(2×1)-reconstructed Si₀.₅Ge₀.₅(100) surface with every dimer atom capped by a single H, after adsorbing 6.5 × 10¹⁴ O atoms/cm², 1.23 nm² cell | r2SCAN+rVV10 (remark: a rebuilt layer, which a real surface needn't reach; from a provisional projection; one random arrangement of the alloy) | mean ICOHP of the intact back bonds to Ge, Si before the modification (surface Ge bonded to 1 O of the added atoms): -5.27 eV | mean ICOHP of the intact back bonds to Ge, Si after the modification (surface Ge bonded to 1 O of the added atoms): -5.58 eV